Simulation summary

crystal, symmetry, system, method, average DOS within approximately ±0.2 eV of the Fermi level [states/eV per atom]
Pd₃AgCu₂, P3̄m1, +3.6% [112̄0]/[0001] shear strain, r2SCAN-L, 0.468